{"formula": "La2Ni3PdSi4 (lanthanum nickel palladium silicide)", "sg": "P-4m2", "xc": "r²SCAN", "E_form [eV atom⁻¹]": -0.81}
{"formula": "Li-Tl compound Li5Tl2", "sg": "R-3m", "xc": "r²SCAN", "E_form [eV atom⁻¹]": -0.27}
{"formula": "Ba-Ag-Sn compound BaAg5Sn7", "sg": "Imm2", "xc": "r²SCAN", "E_form [eV atom⁻¹]": -0.04}
{"formula": "CaCO3", "sg": "Pnma", "xc": "r²SCAN", "E_form [eV atom⁻¹]": -2.42, "observed": "formation enthalpy -1207 kJ/mol (orthorhombic)"}
{"formula": "La-Al compound LaAl", "sg": "Pbcm", "xc": "r²SCAN", "E_form [eV atom⁻¹]": -0.46}
{"formula": "Sr-Co-Ga compound SrCo6Ga12", "sg": "R-3m", "xc": "r²SCAN", "E_form [eV atom⁻¹]": -0.17}
{"formula": "La3O3(AsO4)", "sg": "C2/m", "xc": "r²SCAN", "E_form [eV atom⁻¹]": -3.13}
{"formula": "Pd-Mn-Sn compound Pd2MnSn", "sg": "P4/mmm", "xc": "r²SCAN", "E_form [eV atom⁻¹]": -0.48}